{"compound": "hexagonal tantalum disilicide", "system": "(10-11) top surface, current in that plane and perpendicular to [-12-10], single crystal with fully diffuse surfaces", "method": "r2SCAN + a Boltzmann size-effect model", "remark": "not checked against measurements; its bulk resistivity comes from a calculation that missed its lab check", "square-wire resistivity at 295 K (5 nm wide) [μΩ cm]": 71.4, "square-wire resistivity at 295 K (10 nm wide) [μΩ cm]": 48.1, "square-wire resistivity at 295 K (20 nm wide) [μΩ cm]": 36.3}
{"compound": "bare (111) face of copper", "system": "reaction HfCp(NMe2)3 → C11H22HfN3* + H* (by C-H scission; HfCp(NMe2)3 = (cyclopentadienyl)tris(dimethylamido)hafnium), 0.88 nm² cell, gas at 10 Pa", "method": "transition-state theory on r2SCAN+rVV10", "remark": "this method missed its lab check on sticking probabilities", "log10 of the reverse rate constant in s⁻¹ (250 °C)": 10.6, "log10 of the reaction probability per collision (250 °C)": -0.1}
{"compound": "sapphire (aluminum(III) oxide)", "system": "ruthenium interstitial defect (Ruᵢ), net spin 2 μB at charge +4 and 1 μB at charge +3", "method": "HISS", "remark": "the same atoms are lower as another defect; it has rearranged away from the named sites; an unsure charge correction", "mass-weighted displacement ΔQ between the charge states (+4/+3) [amu^½ Å]": 1.15, "largest displacement of an atom between the charge states (+4/+3) [Å]": 0.10}
{"compound": "aqueous cleavage of the Ge-O bond of GeH(GeH3)2-OH (a cluster model of germanium) by HF2⁻", "system": "3 further explicit waters, etchant at 1 mol/L, associative path", "method": "PBE0-D3(BJ)/SMD//B3LYP-D4", "remark": "this method missed its lab check; the change with temperature is unreliable", "log10 of the Eyring rate per bond in s⁻¹ (80 °C, 1 mol/L of etchant)": 3.5}